Simulation summary

Calculations on C8H18N2O4 (C2/m) (pressure: 1 GPa) with rVV10 yield a wavenumber of the lowest-lying optical phonon at the Brillouin zone centre (negative if imaginary) of -109.0 cm-1.

Calculations on CrIr4V3Zr8 (Pm-3m) with PET-OMat-S (machine-learned potential) yield a wavenumber of the lowest-lying optical phonon at the Brillouin zone centre (negative if imaginary) of 100.5 cm-1.

Calculations on BeHg2Te3 (Cmc2_1) with GGA-PBEsol yield a wavenumber of the lowest-lying optical phonon at the Brillouin zone centre (negative if imaginary) of 23.91 cm-1, a photon energy at which the absorption coefficient reaches 10 μm⁻¹ of 1.730 eV, a R at 589 nm of 45.43 %, a n(589 nm) of 4.665, a n(193 nm) of 1.235 and a k at 193 nm of 2.212.

Calculations on C4Si3Ti (Amm2) with GFN1-xTB (tight binding) yield a wavenumber of the lowest-lying optical phonon at the Brillouin zone centre (negative if imaginary) of 161.7 cm-1.

With SevenNet-l3i5 (machine-learned potential), we obtain for Al3Hf4Ti (Fmmm) a wavenumber of the lowest-lying optical phonon at the Brillouin zone centre (negative if imaginary) of 55.35 cm-1.

With MACE-MPA-0 (machine-learned potential), we obtain for Co7Nb2 (C2/m) a wavenumber of the lowest-lying optical phonon at the Brillouin zone centre (negative if imaginary) of 83.94 cm-1.

With GGA-PBEsol, we obtain for BaCuGaPd (R3m) a wavenumber of the lowest-lying optical phonon at the Brillouin zone centre (negative if imaginary) of 48.40 cm-1.

Calculations on Ru4RhNi (P3m1) with PET-OMat-S (machine-learned potential) yield a wavenumber of the lowest-lying optical phonon at the Brillouin zone centre (negative if imaginary) of 76.81 cm-1.

With MACE-MPA-0 (machine-learned potential), we obtain for O8ScTe2Tl (P-3m1) a wavenumber of the lowest-lying optical phonon at the Brillouin zone centre (negative if imaginary) of -53.81 cm-1.

With PET-OMat-S (machine-learned potential), we obtain for La6GdSe8 (Fm-3m) a wavenumber of the lowest-lying optical phonon at the Brillouin zone centre (negative if imaginary) of 61.15 cm-1.

Calculations on CuNi3O (Pm-3m) with r²SCAN yield a wavenumber of the lowest-lying optical phonon at the Brillouin zone centre (negative if imaginary) of 149.8 cm-1.

Calculations on YNiGe (P63/mmc) with PET-OMat-S (machine-learned potential) yield a wavenumber of the lowest-lying optical phonon at the Brillouin zone centre (negative if imaginary) of -31.35 cm-1.

With GGA-PBEsol, we obtain for indium monobismuthide (P4/nmm) ((100)-plane biaxial strain: +4.5%, cell clamped out of plane) a wavenumber of the lowest-lying optical phonon at the Brillouin zone centre (negative if imaginary) of 33.98 cm-1.

Calculations on AlMoW6 (R-3m) with EAM (force field) yield a wavenumber of the lowest-lying optical phonon at the Brillouin zone centre (negative if imaginary) of 106.8 cm-1.

With GGA-PBEsol, we obtain for LiNaNiO2Rb (I-4m2) a wavenumber of the lowest-lying optical phonon at the Brillouin zone centre (negative if imaginary) of -140.7 cm-1.

Calculations on BaO8P2Se (C2/m) with MACE-MPA-0 (machine-learned potential) yield a wavenumber of the lowest-lying optical phonon at the Brillouin zone centre (negative if imaginary) of -72.88 cm-1.